Simulation summary

1. chalcopyrite BeGeAs2: PBEsol (remark: without LO-TO splitting) ω_max(Γ) 550 cm⁻¹
2. Hf2NiGa (P4/mmm): PBEsol (remark: without LO-TO splitting) ω_max(Γ) 193 cm⁻¹
3. rhombohedral BaAuZnIn (R3m): r²SCAN (remark: without LO-TO splitting) ω_max(Γ) 160 cm⁻¹
4. Ag2In2Se3Te (C2): PBEsol (remark: without LO-TO splitting) ω_max(Γ) 200 cm⁻¹
5. tetragonal NbAu4 (I4/m), -0.8% [001] uniaxial strain: HSE06 (remark: without LO-TO splitting) ω_max(Γ) 164 cm⁻¹
6. YCuGa2Al4 (P4/mmm): MACE-MPA-0 (machine-learned potential) (remark: without LO-TO splitting) ω_max(Γ) 325 cm⁻¹
7. rhombohedral Sr4SnS5 (R-3m): HSE06 (remark: without LO-TO splitting) ω_max(Γ) 279 cm⁻¹
8. rhombohedral InGeTe2 (R-3m), under uniaxial strain of +1% in the [1-100] direction, other dimensions fixed: PBEsol (remark: without LO-TO splitting) ω_max(Γ) 145 cm⁻¹